1. In2Se (space group P-3m1, trigonal), (0001) face, 11.1 Å thick: DFT-LDA (remark: doubtful: it includes the strain energy of another functional's geometry) γ_surf 0.46 J/m^2
2. ZrAg2K2Te4 (space group C222, orthorhombic), Nb on the Zr site (Nb_Zr), site fraction 1/4: DD-RSH-CAM calculated ε(lowest unoccupied) − ε(highest occupied) 1.651 eV, total magnetic moment per cell 1 μB, max. atomic spin moment ms 0.805 μB
3. Cu4AgCa (space group F-43m, cubic), neutral Cu vacancy (V_Cu), relative to the pure elements, supercell of 24 atoms: PET-OMat-S (machine-learned potential) formation energy E_f 0.79 eV
4. TiZrO4 (space group C2/m, monoclinic), (001) face, 7.2 Å thick: GGA-PBEsol IP 6.24 eV
5. CaYPd4Al2 (space group P-6m2), (11-20) surface, 4.3 Å film: HSE calculated E_gap 0.00 eV
6. AlCuW (space group P3_112, trigonal): PET-MAD-S 1.6 (machine-learned potential) elastic constant C11 218.9 GPa, elastic constant C12 157.9 GPa, elastic constant C13 114.8 GPa, elastic constant C33 333.6 GPa, elastic constant C44 70.49 GPa
7. IrCrVSi (space group F-43m, cubic), (110) face, 8.2 Å thick: vdW-DF-C09 WF 4.63 eV
8. TiMnRhGe (space group F-43m): GGA-PBEsol incompressibility 228 GPa
9. MgCd4O5 (space group I4/mmm), (110) surface, 4.6 Å film: HSE mean nearest-neighbour distance 2.213 Å, geometric slab thickness excluding atomic radii 2.401 Å, shortest interatomic distance d_min 2.014 Å
10. FeCa4O5 (space group I4/m, tetragonal), (100) face, 7.3 Å thick: GGA-PBEsol net magnetization 0.40 Bohr magnetons per atom
11. LiRbCl2 (space group P4/nmm, tetragonal), (100) face, 9.4 Å thick: HSE CBM depth below vacuum 1.26 eV
12. Sn2Pb3SSe4 (space group I4/mmm, tetragonal), (100) face, 8.5 Å thick: HSE IP 4.75 eV
13. tetragonal scheelite BiVO4 (space group I41/a), Mn substituting for V, 1 in 4: r²SCAN cell parameter a 5.107 Å, lattice constant c 11.64 Å, mean dopant–neighbour distance over the 4 closest atoms 1.699 Å, volume change per atom -0.355 %
14. BiIn (space group P4/nmm, tetragonal): HSE12+SOC calculated E_gap 0.00 eV
15. TaNb2CN2 (space group P3m1), neutral Nb vacancy (site 1 of 4), 48-atom cell: r²SCAN avg. 1NN radial relaxation around the defect (+ outward, − inward) 0.049 Å, maximum displacement of a host atom from its unrelaxed position 0.080 Å
16. SnNb2MoS8 (space group P3m1), neutral S vacancy (site 1 of 8), 36-atom cell, from the pure elements: PET-OMat-S (machine-learned potential) (remark: doubtful: it includes the strain energy of another functional's geometry) formation energy E_f 2.56 eV
17. TiIn2O3 (space group Pnma, orthorhombic), (100) face, 17.9 Å thick: HLE17 IP 5.35 eV
18. Sc6TaO12 (space group R-3): HSE (remark: doubtful: it includes the strain energy of another functional's geometry) ΔHf -3.42 eV atom⁻¹
19. monazite-type CaSeO4: GGA-PBEsol ΔHf -1.72 eV atom⁻¹ [expt.: CaSeO4 (phase not stated): formation enthalpy = -1112.1 kJ/mol (powder, 298 K, solution calorimetry)]
20. Ti3ZrSe8, neutral Se vacancy (V_Se) (next to 2 Ti and 1 Zr) in a sheet, 36 atoms per supercell: SCAN+rVV10 (remark: doubtful: the moment doesn't fit the electron count, so bands are partly filled on this k-mesh) total magnetic moment per cell 1.006 μB, max. atomic spin moment ms 0.265 μB
21. AsSeCl, neutral antisite As on the Se sublattice (As_Se) in a sheet, 36 atoms per supercell: PBEsol+D3(BJ) (remark: doubtful: the moment doesn't fit the electron count, so bands are partly filled on this k-mesh) total magnetic moment per cell 0.509 μB, max. atomic spin moment ms 0.028 μB
22. Al2Ru (space group I4/mmm, tetragonal), Hf on the Ru site (Hf_Ru), site fraction 1/9: r²SCANh (remark: doubtful: the moment doesn't fit the electron count, so bands are partly filled on this k-mesh) calculated ε(lowest unoccupied) − ε(highest occupied) 0.000 eV, total magnetic moment per cell 3.25 μB, max. atomic spin moment ms 0.832 μB
23. BaCuSn2 (space group Cmcm), (001) surface, 9.2 Å film: GGA-PBEsol WF 3.71 eV
24. AlAg5Au2 (space group Pbam, orthorhombic), neutral antisite Al on the Ag sublattice (Al_Ag) (site 1 of 3), 32 atoms per supercell: r²SCAN avg. 1NN radial relaxation around the defect (+ outward, − inward) -0.028 Å, maximum displacement of a host atom from its unrelaxed position 0.094 Å